Computed values

amorphous InGaZnO4, H atom (of a hydroxyl; nearest O at 0.991 and 1.71 Å; its O has Ga at 1.87 Å (which has 4 O), In at 2.21 Å (6 O)) at interstitial H (charge +1; as a hydroxyl; nearest metals Ga at 2.4 Å, Ga at 2.5 Å, In at 2.5 Å, In at 2.6 Å and Zn at 3.3 Å) | DFT (r2SCAN) (remark: such values missed their lab check, which had only other elements; a learned potential made the glass) | C_Q (e²qQ/h) of ²H 0.209 MHz | EFG asymmetry parameter η 0.13